Nb$_3$Te$_4$ (P6$_3$/m), Na on the Nb site, on 1 of 18 sublattice sites | r2SCAN+SOC (remark: doubtful: it includes the strain energy of another functional's geometry) | energy of substitution: 0.3 eV
Cd3SnS4 (P4/mmm), Se substituting for S (next to 5 Cd and 1 Sn), 1 in 16 | r2SCAN+SOC (remark: doubtful: it includes the strain energy of another functional's geometry) | energy of substitution: 0.2 eV
Zn3SSeTe (Pm), Sb substituting for Te (site 1 of 2), 1 in 4 | r²SCAN (remark: doubtful) | energy of substitution: 1.6 eV
Ga6N3P2As (C222), Si substituting for P, 1 in 4 | AM05 (remark: doubtful: it includes the strain energy of another functional's geometry) | energy of substitution: 2.1 eV
UPt$_2$Si$_2$ (Fmmm), Nb on the U site, on 1 of 6 sublattice sites | MACE-MPA-0 (machine-learned potential) (remark: doubtful) | energy of substitution: 1.4 eV
SrCa$_2$YPt (P2/m), W on the Sr site, on 1 of 6 sublattice sites | PET-OMat-S (machine-learned potential) | energy of substitution: 3.9 eV
In3S4 (I41/amd), Cd substituting for In (6-fold site), 1 in 12 | PET-MAD-S 1.6 (machine-learned potential) (remark: doubtful) | energy of substitution: -0.8 eV
Al$_4$Zr$_2$C$_5$ (R$\bar{3}$m), Au on the Zr site, on 1 of 8 sublattice sites | AM05 (remark: doubtful: it includes the strain energy of another functional's geometry) | energy of substitution: 6.9 eV
ilmenite-type MgGeO$_3$ (R$\bar{3}$), Pt on the Mg site, on 1 of 8 sublattice sites | HSE06 (remark: doubtful: it includes the strain energy of another functional's geometry) | energy of substitution: 7.6 eV
Sr$_2$MgRh$_4$Ge$_3$ (C222), Al on the Ge site (4-fold site), on 1 of 9 sublattice sites | r²SCAN | energy of substitution: -0.1 eV
Pd$_2$AuSe$_3$ (P$\bar{3}$m1), Bi on the Au site, on 1 of 6 sublattice sites | PBEsol | energy of substitution: -1.1 eV
ordered Mg$_{0.5}$Hg$_{0.5}$O (R$\bar{3}$m), Cu on the Mg site, on 1 of 13 sublattice sites | r²SCAN | energy of substitution: 5.2 eV
Ta2Se (P4/nmm), N substituting for Se, 1 in 8 | rVV10 | energy of substitution: -0.2 eV
alpha-B, Cr substitutional (7-fold site), on 1 of 48 sublattice sites | PBEsol | energy of substitution: 1.9 eV
ordered In$_{0.25}$Al$_{0.75}$P$_{0.75}$As$_{0.25}$ (P1), Ge on the Al site (site 2 of 3), on 1 of 12 sublattice sites | LDA (remark: doubtful: it includes the strain energy of another functional's geometry) | energy of substitution: 2.0 eV
HfZr2MoN4 (P3m1), C substituting for N (next to 3 Hf and 3 Mo), 1 in 16 | r2SCAN+SOC | energy of substitution: 0.6 eV